Calculated properties

We ran r2SCAN on Cs₂AuInH₆ (Cm, no. 8) and found that its static dielectric constant is 6.9.

When Lu2OSeF2 (R-3m) (-1% biaxial strain in the (11-20) plane) is calculated with PBEsol, the static dielectric constant is 15.0.

When CdN₆ (C2, no. 5) (+1.2% uniaxial deformation along [100]) is calculated with PBEsol, the static dielectric constant is 8.0.

When Cu₄ZrS₄ (I-42m, no. 121) is calculated with PBEsol, the static dielectric constant is 10.4.

When ZnHgO2 (C2/c) (-3% biaxial strain in the (001) plane) is calculated with r2SCAN (remark: doubtful), the static dielectric constant is 13.6.

When KClF6 (R-3) (+2.25% uniaxial strain along [11-20], other dimensions held) is calculated with r2SCAN, the static dielectric constant is 12.1.

We ran PBEsol on In3Al2P5 (I-4m2) (-1% biaxial strain in the (001) plane) (remark: doubtful) and found that its static dielectric constant is 12.3.

When Li2YBiTe4 (P2/m) is calculated with PBEsol, the static dielectric constant is 39.1.